Simulation summary

HSE06 run on SnTiSiGeO7 [P1] finished: computed smallest direct gap = 2.848 eV
sX-LDA run on triclinic NO2 (nitrogen dioxide) [No. 2], at 4 gigapascals finished: computed smallest direct gap = 3.865 eV